At the VASP (PBE) level, Sb in Ir at 770 °C shows a solute-vacancy binding energy of 0.486 eV, a solute's relaxation volume of 5.28 Å³, an attempt frequency of 2.13 THz and a log10 of the solute's D in cm²/s of -17.51.